[r2SCAN] WCrTc2 in Fm-3m, no. 225: rigidity modulus = 125 GPa
[r2SCAN+U] CoFe3In3SnO12 in Cmc21 (remark: the magnetic order is undecided): largest atomic magnetic moment = 3.82 μB, magnetic polarization J = 0.10 T, magnetic energy difference ΔE = E_other − EFM (lowest-energy other order) = -152 meV per magnetic atom
[r2SCAN+U] Cd2VSbO6 in P21/c: bulk modulus B0 = 188 GPa
[r2SCAN+U+rVV10] Ni2ZrRuCl12 in Pc, no. 7: volume = 23 Å3/atom